When the point defect In_Mg in karrooite (magnesium dititanate) in Cmcm (substitution level 1/6) is calculated with PBEsol (remark: doubtful: the moment doesn't fit the electron count, so bands are partly filled on this k-mesh), the total magnetization of the cell is 0.667 μB and the largest atomic spin magnetic moment is 0.050 μB.
We ran r2SCAN on the point defect La_Gd (6-fold site) in Gd7RuI12 in R-3 (substitution level 1/14) and found that its total magnetization of the cell is 97 μB and its largest atomic spin magnetic moment is 7.324 μB.
We ran LDA+U on Fe substituting for Ca in CaV2O5 in Pmmn (1 in 4) (remark: not the ground state) and found that its total magnetization of the cell is 12 μB and its largest atomic spin magnetic moment is 3.703 μB.
When the point defect Sb_Ge (site 1 of 2) in ordered Zr0.5Ti0.5GeO4 in Cmm2 (substitution level 1/4) is calculated with PBEsol, the total magnetization of the cell is 0.942 μB and the largest atomic spin magnetic moment is 0.297 μB.
When the point defect Se_I in cesium calcium iodide in R-3c (substitution level 1/18) is calculated with PBEsol, the total magnetization of the cell is 1 μB and the largest atomic spin magnetic moment is 0.590 μB.
When the point defect Al_Co (site 2 of 2) in cobalt pyroborate in P-1 (substitution level 1/8) is calculated with PBEsol, the total magnetization of the cell is 20 μB and the largest atomic spin magnetic moment is 2.473 μB.
When the point defect V_F× in KGeF2Cl in P21/m (40-atom supercell) is calculated with r2SCAN, the total magnetization of the cell is 1 μB and the largest atomic spin magnetic moment is 0.119 μB.
We ran r2SCAN on a neutral H interstitial in Ca5Se4Te in I4/m (30-atom cell) and found that its total magnetization of the cell is 1 μB.